Formula; System; Functional; Remark; ¹⁷O NMR quadrupolar coupling parameter C_Q [MHz]
a-InGaZnO4 model prepared by cooling at 270 K/ps; "O atom (bonded to 2 In and 1 Zn; 3.75 Å from the defect) at interstitial H (charge -1; as a hydroxyl; nearest metals In at 2.6 Å, In at 2.7 Å, Ga at 2.8 Å, In at 2.8 Å and In at 3.0 Å)"; LAK on r2SCAN geometries; "such values missed their lab check; a learned potential made the glass; metals trap two of the electrons, and in HSE06 such forms are almost never as stable as charge +1; includes a lasting rearrangement of the glass"; 4.17